First-principles data

[G0W0@ωB97X-D3(BJ)//ωB97X-D3(BJ)] gaseous FeCp(SiH3)(CO), name: carbonyl(cyclopentadienyl)(silyl)iron (remark: not checked against measurements): binding energy of occupied level 19 (counted from the highest, with levels of like energy grouped) = 14.3 eV, binding energy of occupied level 20 (counted from the highest, with levels of like energy grouped) = 14.3 eV, binding energy of occupied level 21 (counted from the highest, with levels of like energy grouped) = 15.5 eV, binding energy of occupied level 22 (counted from the highest, with levels of like energy grouped) = 15.5 eV, binding energy of occupied level 23 (counted from the highest, with levels of like energy grouped) = 17.2 eV, binding energy of occupied level 24 (counted from the highest, with levels of like energy grouped) = 17.9 eV